Relaxed structures from a DFT study of Ga on Hf's site near the interface of amorphous HfO2 on amorphous In3GaZn2O8

They can include metastable forms and reference structures, such as a clean host or a free molecule. Learned potentials proposed many of the starting structures, and made any amorphous part.

A periodic cell (Ga21Hf79In60O320Zn40, charge -1), relaxed in HSE06:
520
Lattice="11 11 0 -11 11 0 0 0 26.6804" pbc="T T T"
O 7.987 12.443 0.062
O 4.341 5.755 0.321
In 1.76 9.233 0.27
O 4.326 16.825 0.341
In 1.683 20.26 0.267
O -5.969 11.053 0.541
O 4.84 11.22 0.649
Ga 0.869 4.12 0.731
O -7.544 8.321 0.718
O 3.553 8.319 0.715
Ga 0.827 15.084 0.754
O -0.484 5.405 0.93
O -0.512 16.41 0.915
In -1.257 1.915 1.027
In -1.357 12.838 0.95
O 0.454 7.779 1.114
Zn -5.928 12.909 1.111
O 0.376 18.801 1.098
O 7.249 9.776 1.239
Zn 4.895 13.065 1.164
O -3.933 5.338 1.388
Zn 6.863 7.317 1.397
Zn -4.077 7.422 1.413
O -3.959 16.273 1.42
O -3.558 9.679 1.472
O -2.117 7.379 1.596
O -2.191 18.405 1.569
In 9.46 9.465 1.717
Zn 7.158 11.648 1.731
In -1.378 9.421 1.795
O 0.632 2.632 1.909
O 0.699 10.213 1.889
In 1.908 11.934 1.91
In -9.084 11.958 1.909
O 0.594 13.587 1.909
O 0.659 21.26 1.877
O 1.962 5.096 1.958
In -6.162 9.538 1.955
In 4.961 9.597 1.967
O 1.916 16.092 1.965
In 3.68 6.568 2.09
In 3.637 17.573 2.111
Zn -3.787 11.427 2.284
In -2.092 5.282 2.362
Ga 0.748 6.473 2.417
O 9.156 11.428 2.438
O -7.437 13.175 2.435
Zn 5.944 15.225 2.429
In -2.104 16.285 2.357
Ga 0.703 17.488 2.384
O -1.767 11.431 2.49
O 3.472 13.206 2.509
O -4.556 13.296 2.524
O 6.372 13.368 2.509
Zn -5.06 15.141 2.473
O -1.821 3.228 2.831
O -5.621 7.651 2.752
O 5.401 7.651 2.751
O -1.828 14.224 2.779
O -7.911 10.426 2.92
O 3.111 10.421 2.922
Zn 3.021 3.851 3.256
O 2.135 7.376 3.273
Zn 2.994 14.887 3.304
O 2.083 18.396 3.252
O 4.607 5.068 3.443
O 4.59 16.087 3.441
O -5.246 10.725 3.543
O 5.78 10.778 3.544
O -0.531 17.017 3.649
O -0.493 5.983 3.669
In 1.541 9.27 3.694
In 1.463 20.286 3.659
Zn -6.81 11.857 3.847
O -0.806 20.133 3.832
O -0.745 9.112 3.89
Zn 4.202 11.856 3.854
Zn 7.683 13.355 3.934
In -0.007 3.394 4.036
Zn -3.229 13.445 3.975
In -0.005 14.345 4.004
O -3.106 5.654 4.241
O -3.126 16.646 4.236
O 0.619 1.313 4.304
O 0.631 12.294 4.333
In -1.078 11.122 4.532
In 9.9 11.143 4.473
In -1.802 18.431 4.644
In -5.255 6.611 4.665
In 5.751 6.61 4.667
In -1.782 7.406 4.662
O 1.853 4.021 4.751
O 1.812 15.035 4.779
O -3.741 8.12 4.876
O 7.248 8.127 4.883
O -3.01 11.687 4.952
O 8.006 11.703 4.984
In -4.399 9.957 5.318
In 6.611 9.989 5.283
O -7.57 12.325 5.503
O 3.438 12.325 5.516
O -1.211 14.691 5.638
O -1.191 3.723 5.677
O 3.815 6.919 5.683
O -9.202 9.327 5.714
O -3.943 14.108 5.685
O 7.055 14.106 5.675
O 3.795 17.929 5.661
Ga -2.916 4.656 5.845
O 1.82 9.306 5.751
Ga -2.92 15.671 5.847
In 2.59 5.274 6.224
In -9.514 12.095 6.243
In 2.58 16.287 6.236
O -4.702 5.529 6.341
O -6.299 9.725 6.305
O 4.717 9.719 6.319
In 1.504 12.103 6.264
O -4.695 16.527 6.35
Ga -7.698 8.495 6.486
Ga 3.332 8.483 6.518
O -0.381 11.012 6.542
O 10.607 11.023 6.511
O -1.12 18.906 6.536
O -1.119 7.907 6.552
Ga -6.775 11.418 6.907
Ga 4.237 11.411 6.912
Zn -5.502 14.609 6.871
Zn 5.495 14.606 6.857
Zn 0.292 9.156 6.981
In -3.399 12.433 6.956
In 7.603 12.439 6.961
Zn 0.274 20.171 6.96
O -3.6 10.37 7.207
O 7.389 10.373 7.201
O -5.461 12.581 7.395
O 5.54 12.587 7.401
O 3.825 4.269 7.495
O -2.228 5.302 7.473
O 1.012 5.506 7.494
O 3.825 15.274 7.488
O -2.205 16.298 7.459
O 1 16.502 7.503
In -0.439 3.97 7.681
In -0.443 14.96 7.662
O 0.828 2.234 7.915
Ga -1.867 7.031 7.942
O -8.292 11.275 7.909
O 2.718 11.281 7.921
O 0.826 13.235 7.926
Ga -1.865 18.032 7.93
O -1.94 2.309 8.081
O -1.939 13.303 8.072
Zn -4.631 6.044 8.167
O 2.805 8.107 8.25
Zn -4.647 17.052 8.17
O 2.782 19.113 8.218
In -0.716 11.567 8.574
In 10.281 11.572 8.558
O 7.526 7.547 8.736
O -3.475 7.553 8.742
O -4.677 15.08 8.81
O 6.321 15.083 8.809
O 0.462 9.753 8.871
O 0.45 20.757 8.853
Zn 1.466 6.717 8.983
Zn 1.458 17.721 8.983
In -3.986 9.652 9.087
In 7.008 9.65 9.074
O -0.606 7.01 9.291
Zn -8.882 12.913 9.348
O -0.612 18.013 9.285
Zn -5.591 12.315 9.41
Zn 5.404 12.322 9.409
Zn 2.118 12.919 9.36
In 4.295 4.459 9.541
In -8.407 9.769 9.519
In 2.606 9.778 9.529
In 4.295 15.464 9.532
O -5.999 10.384 9.575
O 4.996 10.39 9.579
O -1.981 10.032 9.737
O 9.012 10.034 9.729
O -3.724 12.253 9.728
O 7.27 12.26 9.731
In -2.991 14.354 9.749
In -2.994 3.356 9.75
O -0.975 4.227 9.796
O -5.741 6.415 9.829
O 5.258 6.413 9.83
O -0.978 15.223 9.791
O -7.029 13.448 9.882
O 3.969 13.456 9.889
O 2.652 5.644 10.249
O 2.652 16.648 10.248
Ga -0.521 19.793 10.249
Ga -0.511 8.789 10.261
O -0.592 1.184 10.515
O -0.592 12.184 10.526
O 1.312 8.018 10.712
O -8.696 11.431 10.736
O 2.304 11.436 10.747
O 1.309 19.03 10.696
Ga -1.211 5.893 10.781
Ga -1.213 16.892 10.774
In -4.006 7.043 10.982
In 6.994 7.044 10.981
In 3.767 7.168 11.137
O 6.626 9.06 11.148
In 3.773 18.164 11.143
O 1.637 2.949 11.179
O -3.003 5.257 11.168
O -4.372 9.059 11.157
In 8.503 11.572 11.243
O 1.634 13.951 11.185
O -3.003 16.257 11.165
O -1.85 7.65 11.328
In -2.497 11.572 11.251
O -1.852 18.651 11.324
O -7.442 9.131 11.535
O 3.561 9.134 11.543
Ga -5.853 10.118 11.537
Ga 5.15 10.121 11.538
In -0.4 3.013 11.579
In -0.402 14.015 11.585
O -2.494 2.696 11.769
Zn -10.258 11.37 11.836
O -2.497 13.696 11.769
Zn 0.745 11.371 11.851
In -7.448 12.906 11.916
In 3.551 12.91 11.923
O 4.035 4.053 12.11
In 2.023 4.767 12.102
O -0.209 9.672 12.086
O 4.031 15.054 12.117
In 2.022 15.769 12.101
O -0.212 20.674 12.076
O -0.136 5.218 12.167
O -5.587 11.87 12.22
O 5.411 11.873 12.226
O -0.135 16.222 12.163
O 5.4 6.736 12.546
O -5.597 6.734 12.55
In 1.314 8.307 12.784
In 1.313 19.312 12.773
Zn -2.965 4.197 12.909
Zn -2.959 15.204 12.906
O -2.947 10.688 13.027
O 8.048 10.688 13.018
In -1.885 8.784 13.086
In -1.888 19.789 13.079
O -0.173 1.502 13.155
O 2.594 6.579 13.161
O -0.175 12.504 13.164
O 2.59 17.584 13.155
Ga 4.965 5.084 13.274
Ga 4.965 16.082 13.278
O -8.379 12.001 13.561
O 2.617 12.003 13.567
O -5.799 9.847 13.669
O 5.203 9.85 13.678
O -4.614 15.085 13.798
O 6.383 15.082 13.807
O 1.229 3.92 13.944
O -0.308 7.474 13.857
O -0.307 18.482 13.852
Zn -5.131 8.04 13.982
Zn 5.867 8.04 13.979
O 1.229 14.923 13.95
O -3.272 7.74 14.11
O 7.727 7.737 14.101
Hf -4.638 11.404 14.215
Hf 6.357 11.413 14.212
Zn -7.627 10.363 14.331
Zn 3.371 10.365 14.336
O -1.812 4.582 14.419
Hf -0.037 5.562 14.368
O -1.803 15.588 14.415
Hf -0.029 16.572 14.368
O -8.765 8.764 14.634
O 2.238 8.761 14.64
Hf 1.196 2.022 14.683
Zn -1.203 11.722 14.711
Zn 9.795 11.731 14.7
Hf 1.195 13.025 14.692
O 4.32 5.295 15.011
O 4.313 16.299 15.012
O -5.782 12.919 15.098
O 5.208 12.92 15.106
Hf 3.126 6.991 15.342
Hf 3.129 18.001 15.341
O -10.504 10.948 15.393
O 0.503 10.944 15.401
O -2.92 11.441 15.397
O 8.078 11.454 15.38
Zn -2.714 6.715 15.583
Zn -2.703 17.715 15.57
O -0.549 2.442 15.659
O -6.107 7.974 15.676
O 4.89 7.968 15.672
O -0.554 13.433 15.666
O 1.48 5.896 15.808
Hf -5.17 14.89 15.774
Hf 5.817 14.896 15.784
O 1.486 16.909 15.809
O -5.137 10.759 16.182
O 5.876 10.769 16.196
O -8.534 13.375 16.229
O 2.468 13.365 16.24
O -0.986 16.945 16.25
O -0.996 5.943 16.25
O -7.878 10.715 16.288
O 3.133 10.71 16.295
Hf -1.745 3.855 16.445
O -4.054 5.451 16.393
O -3.506 13.803 16.391
O 7.48 13.806 16.388
Hf -1.734 14.862 16.44
O -4.031 16.439 16.383
Hf -9.625 9.736 16.684
Hf 1.384 9.732 16.691
Hf -6.654 12.208 16.849
Hf 4.353 12.206 16.863
O -3.352 7.939 17.075
O 7.646 7.929 17.062
O 2.466 7.82 17.24
Hf -5.183 8.933 17.203
Hf 5.815 8.924 17.199
O 2.474 18.829 17.242
Hf -3.202 11.919 17.325
Hf 7.787 11.912 17.312
O -6.328 14.385 17.338
O -0.204 8.287 17.391
O 4.662 14.386 17.352
O -0.201 19.287 17.385
O 0.135 4.117 17.602
Hf 0.643 6.41 17.632
O 0.162 15.111 17.594
Hf 0.66 17.413 17.642
O -1.519 10.689 17.681
O 9.471 10.688 17.668
Hf 2.015 3.316 17.909
Hf 2.046 14.317 17.919
O -1.75 2.092 18.219
O -2.367 4.664 18.222
O -1.737 13.083 18.25
O -2.343 15.657 18.22
O -5.05 12.268 18.323
O 5.967 12.275 18.35
Hf -3.9 17.018 18.346
Hf -1.954 19.807 18.346
Hf -3.917 6.029 18.359
O -5.685 7.396 18.437
O 5.324 7.392 18.439
Hf -1.951 8.813 18.36
O -6.494 9.897 18.526
O 4.505 9.891 18.53
O -3.772 10.03 18.525
O 7.223 10.014 18.507
O -9.712 10.674 18.476
O 1.306 10.673 18.485
O 2.18 5.186 18.703
O -7.634 12.892 18.678
O 3.385 12.885 18.696
O 2.202 16.191 18.706
O 0.903 2.136 19.117
O 0.921 13.14 19.133
Hf -0.512 0.576 19.221
Hf -0.493 11.57 19.238
O -5.003 15.8 19.314
O 5.969 15.821 19.326
Hf -0.958 3.69 19.444
Hf -7.353 8.157 19.424
Hf 3.656 8.151 19.439
Hf -5.752 13.995 19.444
Hf -0.918 14.68 19.436
O -0.305 5.9 19.506
O -2.654 7.199 19.51
Hf 5.267 14.002 19.482
O -0.286 16.878 19.505
O -2.63 18.18 19.49
O 1.548 7.743 19.779
O 1.539 18.731 19.761
O -0.96 9.497 20.007
Hf -5.101 10.706 20.032
Hf 5.905 10.686 20.025
O -0.98 20.486 20.002
Hf -8.512 11.701 20.102
Hf 2.522 11.685 20.111
O -4.17 13.434 20.513
Hf 1.537 5.787 20.632
O 3.653 6.533 20.645
O 6.835 13.484 20.577
Hf 1.559 16.789 20.641
O -1.177 1.947 20.669
O -6.487 12.04 20.724
O 4.54 12.025 20.745
O -1.139 12.949 20.71
O -2.257 15.491 20.734
O 3.653 17.553 20.665
O -2.291 4.511 20.75
O -8.278 9.74 20.755
O 2.746 9.736 20.776
O -5.932 9.032 20.905
O 5.081 9.014 20.917
O 0.474 4.002 21.035
O -10.376 11.198 21.001
O 0.658 11.196 21.01
O 0.526 14.994 21.031
O -6.697 14.689 21.138
Hf -1.678 17.337 21.14
Hf -1.689 6.355 21.151
Hf 0.732 9.087 21.211
O 4.313 14.681 21.176
Hf 0.719 20.088 21.195
O 7.363 10.623 21.324
O -3.68 10.633 21.389
O -8.714 12.93 21.728
O 2.341 12.905 21.757
O 0.125 7.006 21.882
O 0.131 17.97 21.879
Hf -3.506 14.49 21.995
Hf 0.267 2.146 22.103
Hf -3.461 3.479 22.081
O -2.951 7.623 22.108
Hf 0.354 13.155 22.084
O -2.934 18.601 22.078
Hf 4.4 5.483 22.232
Hf 4.415 16.488 22.25
O -4.569 5.189 22.44
O -4.58 16.218 22.352
O 2.264 5.66 22.524
O 2.279 16.641 22.548
Hf -7.091 9.152 22.61
Hf 3.941 9.165 22.636
Hf 8.268 9.532 22.619
Hf -6.856 13.147 22.644
Hf -2.778 9.533 22.676
Hf 4.215 13.13 22.691
O 1.995 8.589 22.848
O -0.761 9.414 22.809
O 1.977 19.566 22.824
O -0.723 20.374 22.794
O -2.095 5.408 23.073
O -6.779 11.047 23.125
O -2.145 16.359 23.078
O -1.927 2.615 23.209
O 4.365 11.033 23.173
O -6.205 7.384 23.269
O 4.811 7.381 23.279
O 6.253 13.265 23.323
O -4.802 13.373 23.262
O -2.106 13.623 23.283
O 4.009 4.033 23.608
O 0.622 0.686 23.723
O 0.62 11.685 23.726
O 4.072 15.04 23.658
O 0.526 3.273 23.81
Hf -3.709 6.594 23.824
Hf 1.358 6.882 23.819
O 0.443 14.253 23.818
Hf -3.74 17.586 23.788
Hf 1.35 17.88 23.82
O 8.711 11.004 24.092
O 7.333 8.648 24.192
O -3.717 8.664 24.269
O -2.372 10.924 24.26
Hf -1.218 4.21 24.499
Hf -1.268 15.213 24.549
O -7.767 12.836 24.571
O 3.27 12.794 24.587
Hf -0.468 10.263 24.7
Hf -3.463 12.715 24.681
Hf -0.501 21.282 24.686
O -7.247 9.223 24.843
Hf 7.598 12.605 24.759
O 5.724 5.723 24.939
O -0.052 5.936 24.911
O 3.797 9.219 24.878
O -0.074 16.932 24.902
O -5.238 5.848 25.023
O 2.805 6.286 25.034
O -4.852 11.199 24.951
O 2.813 17.332 25.048
O -3.013 3.619 25.203
O 0.61 8.521 25.247
O 6.303 11.019 25.201
O 0.566 19.523 25.245
Hf 1.191 1.921 25.253
Hf -6.858 11.133 25.274
Hf 4.225 11.12 25.341
Hf 1.204 12.894 25.267
O -2.577 6.339 25.501
O -2.93 14.501 25.504
O -2.6 17.24 25.476
Hf 3.889 4.314 25.583
Hf -6.501 7.425 25.599
Hf 4.483 7.365 25.573
Hf 3.847 15.393 25.613
Ga 7.249 9.504 25.968
Hf -3.679 9.908 26.076
O -0.168 0.61 26.183
O -0.373 3.182 26.18
O -1.676 9.173 26.227
O -0.165 11.608 26.189
O -0.38 14.144 26.206
O -1.78 20.157 26.163
O 2.206 3.504 26.301
Zn -4.199 4.665 26.275
O 2.182 14.517 26.291
Zn -4.222 15.697 26.281
Hf -0.993 18.139 26.346
Hf -0.946 7.128 26.37
O 6.134 8.065 26.443
O -5.694 14.158 26.366
O 5.264 14.269 26.427
O -8.626 11.305 26.498
O 2.342 11.274 26.455
O -4.963 8.348 26.57
O -3.046 11.972 26.642
